SnSiO4 (space group P2), at 3 GPa
functional: DFT-PBE
cell volume per atom: 13.5 Å³/atom

Zn₃CdSe₂Te₂ (space group Pm), (001) in-plane biaxial strain of -2.4%
functional: DFT (r2SCAN)
theoretical smallest valence-to-conduction band gap at the same k-point: 1.077 eV

Sn4GeSeTe4 (space group R3m), +1.2% biaxial strain in the (0001) plane
functional: DFT-PBEsol
total energy per atom referenced to zero strain: 1.815 meV/atom
average in-plane stress (σxx + σyy)/2 (tensile > 0): 0.858 GPa

Zr₂SSe₂Te, two-dimensional structure, in-plane strain: +1%, biaxial
functional: DFT-PBEsol
total energy per atom referenced to zero strain: 1.515 meV/atom
mean in-plane stress (σxx + σyy)/2 (negative in compression): 0.668 N/m

Zr₂HfN₃ (space group I4/mmm)
functional: MACE-MPA-0 (machine-learned potential)
formation enthalpy: -1.77 eV per atom

Hf₂SiRuN₄ (space group Pmmm)
functional: SCAN
DOS within ~0.2 eV of EF: 0.179 states/eV per atom
spin polarization near EF: 44.77 %
highest spin magnetic moment among all atomic sites: 1.252 μB

Si3Ge (space group P-4m2)
functional: GFN1-xTB (tight binding)
GH: 42.60 GPa
isotropic Young's modulus in the Voigt–Reuss–Hill (VRH) scheme: 108.7 GPa
C11: 144.3 GPa
C12: 38.47 GPa
C13: 60.19 GPa
C33: 122.0 GPa

ordered Sn₀.₅Ge₀.₅O₂ (space group P3̄m1)
functional: hybrid DFT (HSE06)
theoretical smallest valence-to-conduction band gap at the same k-point: 3.056 eV

Y₂PTe₂Se (space group P3̄m1)
functional: DFT-PBEsol
cell volume per atom: 24.8 Å³/atom

ZnMgAs₂O₇ (space group C2/m), C2 ordered phase, 67% dissimilar pairs
functional: HSE06@PBE
remark: doubtful: the cells may differ in a second way, such as a distortion that only some of them made, so their differences needn't come from the stated change
theoretical energy band gap: 4.43 eV

Al₂GaPAs₂ (space group Cm), (001) in-plane biaxial strain of -1.5%
functional: DFT-PBE
theoretical smallest valence-to-conduction band gap at the same k-point: 1.592 eV

TiZrPb₂O₆ (space group P4mm)
functional: GW (G0W0 from PBE)
theoretical energy band gap: 3.61 eV